Crystal & Symmetry & Case & Method & Remark & Result \\
\hline
β-Ga$_{2}$O$_{3}$ & No. 12 & lithium replacing gallium (Li$_\text{Ga}$), charge +1, spin 3/2, on the Ga site with 4 O at a mean 1.84 Å, about Cs symmetry, nucleus: O with 2 Ga at 1.89 to 2.01 Å and 1 Li at 1.92 Å, 2.98 Å from the atom with the most spin, mean of 2 alike & HSE06 hybrid DFT & the ground state is unsure & isotropic ¹⁷O hyperfine coupling a -20.3 MHz; axial ¹⁷O hyperfine coupling b (A∥ = a + 2b) -41.5 MHz; quadrupole coupling eQVzz/h of ¹⁷O -12.2 MHz; field-gradient asymmetry η 0.52; net spin on the atom (in its Voronoi cell) 0.816 electrons; net s spin on the atom (in its PAW sphere) 0.013 electrons \\
o-HfO$_{2}$ & No. 29 & hydrogen interstitial defect neighboring tantalum replacing hafnium (H$_\text{i}$–Ta$_\text{Hf}$), charge -3, spin 1/2, about C1 symmetry, nucleus: O with 3 Hf at 2.04 to 2.61 Å and 1 Ta at 2.11 Å, 2.11 Å from the atom with the most spin & HSE06 hybrid DFT & the electron may be partly the host's own & isotropic ¹⁷O hyperfine coupling a -0.33 MHz; axial ¹⁷O hyperfine coupling b (A∥ = a + 2b) -4.74 MHz; net spin on the atom (in its Voronoi cell) 0.040 electrons; net p spin on the atom (in its PAW sphere) 0.013 electrons \\
HfZrO4 & Pc & Al on Hf's site next to Ga on Hf's site, polar orthorhombic phase, Hf and Zr in alternate (001) planes, charge -1, spin 1/2, about C1 symmetry, nucleus: O with 1 Al at 1.85 Å and 1 Zr at 2.22 Å, with the most spin & r2SCAN on HSE06 geometries & this charge is never the stable one; in a test radical the isotropic part was over 25% off the all-electron value & isotropic ¹⁷O hyperfine coupling a -89.2 MHz; axial ¹⁷O hyperfine coupling b (A∥ = a + 2b) -107 MHz \\
tetragonal SrTiO3 & I4/mcm & Re on Ti's site, charge +1, spin 1, about C1 symmetry, nucleus: O with 1 Re at 1.91 Å, 1 Ti at 2.07 Å and 2 Sr at 2.71 to 2.72 Å, 1.91 Å from the atom with the most spin, mean of 2 alike & r2SCAN on HSE06 geometries & some of the distortion may be the host's own; in a test radical the isotropic part was over 25% off the all-electron value & isotropic ¹⁷O hyperfine coupling a -4.05 MHz; axial ¹⁷O hyperfine coupling b (A∥ = a + 2b) -6.16 MHz \\
α-Al$_{2}$O$_{3}$ & No. 167 & copper interstitial defect neighboring calcium replacing aluminum (Cu$_\text{i}$–Ca$_\text{Al}$), charge -1, spin 1/2, about C3 symmetry, nucleus: O with 4 Al at 1.85 to 1.99 Å, 3.45 Å from the atom with the most spin, mean of 3 alike & r2SCAN on HSE06 geometries & this charge is never the stable one; in a test radical the isotropic part was over 25% off the all-electron value & isotropic ¹⁷O hyperfine coupling a -7.32 MHz; axial ¹⁷O hyperfine coupling b (A∥ = a + 2b) -0.45 MHz \\
rutile SnO$_{2}$ & No. 136 & chromium replacing tin (Cr$_\text{Sn}$), charge -1, spin 3/2, about D2h symmetry, nucleus: O with 3 Sn at 2.06 to 2.07 Å, 4.27 Å from the atom with the most spin, mean of 8 alike & DD-PBE0 on HSE06 geometries & - & isotropic ¹⁷O hyperfine coupling a -0.28 MHz; axial ¹⁷O hyperfine coupling b (A∥ = a + 2b) -0.16 MHz; quadrupole coupling eQVzz/h of ¹⁷O 6.59 MHz; net spin on the atom (in its Voronoi cell) 0.001 electrons \\
MgO & Fm-3m & F on O's site next to N on O's site, charge +1, spin 1/2, about C2 symmetry, nucleus: O with 6 Mg at 2.08 to 2.14 Å, 2.96 Å from the atom with the most spin, mean of 2 alike & r2SCAN on HSE06 geometries & in a test radical the isotropic part was over 25% off the all-electron value & isotropic ¹⁷O hyperfine coupling a -0.80 MHz; axial ¹⁷O hyperfine coupling b (A∥ = a + 2b) -1.83 MHz \\
monoclinic ZrO2 & P21/c & F on O's site next to Y on Zr's site, charge +1, spin 1/2, on the O site with 3 Zr at a mean 2.09 Å, about C1 symmetry, nucleus: O with 2 Zr at 2.16 to 2.18 Å and 1 Y at 2.40 Å, with the most spin & PBEsol on HSE06 geometries & - & isotropic ¹⁷O hyperfine coupling a -17.7 MHz; axial ¹⁷O hyperfine coupling b (A∥ = a + 2b) -71.0 MHz; quadrupole coupling eQVzz/h of ¹⁷O -8.10 MHz; net spin on the atom (in its Voronoi cell) 0.492 electrons \\
zircon-type HfSiO$_{4}$ & - & hydrogen interstitial defect neighboring lanthanum replacing hafnium (H$_\text{i}$–La$_\text{Hf}$), charge +1, spin 1/2, about C1 symmetry, nucleus: O with 1 Si at 1.66 Å and 2 Hf at 2.19 to 2.30 Å, 2.24 Å from the atom with the most spin & DD-PBE0 on HSE06 geometries & the defect's images may have set the spin's place & isotropic ¹⁷O hyperfine coupling a -56.6 MHz; axial ¹⁷O hyperfine coupling b (A∥ = a + 2b) -59.2 MHz; net spin on the atom (in its Voronoi cell) 0.353 electrons \\
ZnGaInO$_{4}$ & No. 10 & lithium replacing zinc neighboring aluminum replacing zinc (Li$_\text{Zn}$–Al$_\text{Zn}$), Ga and Zn ordered in rows, charge +1, spin 1/2, about C1 symmetry, nucleus: O with 2 Ga at 1.85 to 2.12 Å and 2 Zn at 2.06 to 2.08 Å, 2.6 Å from the atom with the most spin & PBEsol on HSE06 geometries & - & isotropic ¹⁷O hyperfine coupling a -2.31 MHz; axial ¹⁷O hyperfine coupling b (A∥ = a + 2b) -15.3 MHz; quadrupole coupling eQVzz/h of ¹⁷O -2.99 MHz; net spin on the atom (in its Voronoi cell) 0.091 electrons \\
bixbyite Y$_{2}$O$_{3}$ & - & hydrogen interstitial defect neighboring hafnium replacing yttrium (H$_\text{i}$–Hf$_\text{Y}$), charge +1, spin 1/2, on the Y site with 6 O at a mean 2.28 Å, about C1 symmetry, nucleus: O with 4 Y at 2.27 to 2.33 Å and 1 H at 2.38 Å, 2.38 Å from the atom with the most spin & PBEsol on HSE06 geometries & this charge is never the stable one & isotropic ¹⁷O hyperfine coupling a -16.8 MHz; axial ¹⁷O hyperfine coupling b (A∥ = a + 2b) -15.7 MHz; quadrupole coupling eQVzz/h of ¹⁷O -1.36 MHz; net spin on the atom (in its Voronoi cell) 0.100 electrons \\
bixbyite In$_{2}$O$_{3}$ & - & tin replacing indium neighboring nitrogen replacing oxygen (Sn$_\text{In}$–N$_\text{O}$), charge +1, spin 1/2, on the In site with 6 O at a mean 2.18 Å, about C1 symmetry, nucleus: O with 4 In at 2.10 to 2.24 Å, 2.92 Å from the atom with the most spin & PBEsol on HSE06 geometries & - & isotropic ¹⁷O hyperfine coupling a -3.12 MHz; axial ¹⁷O hyperfine coupling b (A∥ = a + 2b) -8.03 MHz; quadrupole coupling eQVzz/h of ¹⁷O -2.40 MHz; net spin on the atom (in its Voronoi cell) 0.046 electrons \\
argutite (GeO$_{2}$) & - & nitrogen replacing oxygen neighboring arsenic replacing germanium (N$_\text{O}$–As$_\text{Ge}$), charge +1, spin 1/2, about Cs symmetry, nucleus: O with 3 Ge at 1.87 to 1.91 Å, 2.69 Å from the atom with the most spin, mean of 2 alike & DD-PBE0 on HSE06 geometries & - & isotropic ¹⁷O hyperfine coupling a -5.28 MHz; axial ¹⁷O hyperfine coupling b (A∥ = a + 2b) -3.45 MHz; quadrupole coupling eQVzz/h of ¹⁷O 7.91 MHz; net spin on the atom (in its Voronoi cell) 0.018 electrons \\
α-quartz SiO2 & P3221 & C on Si's site next to S on O's site, charge +1, spin 1/2, about C1 symmetry, nucleus: O with 2 Si at 1.61 to 1.62 Å, 2.96 Å from the atom with the most spin & DD-PBE0 on HSE06 geometries & - & isotropic ¹⁷O hyperfine coupling a -2.32 MHz; axial ¹⁷O hyperfine coupling b (A∥ = a + 2b) -3.32 MHz; quadrupole coupling eQVzz/h of ¹⁷O -5.22 MHz; net spin on the atom (in its Voronoi cell) 0.018 electrons \\
hexagonal La$_{2}$O$_{3}$ & - & carbon replacing oxygen (C$_\text{O}$), charge 0, spin 1, on the O site with 6 La at a mean 2.73 Å, about C2h symmetry, nucleus: O with 4 La at 2.34 to 2.44 Å, 5.07 Å from the atom with the most spin, mean of 4 alike & HSE06 hybrid DFT & - & isotropic ¹⁷O hyperfine coupling a -1.90 MHz; axial ¹⁷O hyperfine coupling b (A∥ = a + 2b) -0.72 MHz; quadrupole coupling eQVzz/h of ¹⁷O -0.49 MHz; field-gradient asymmetry η 0.21; net spin on the atom (in its Voronoi cell) 0.008 electrons; net p spin on the atom (in its PAW sphere) 0.007 electrons \\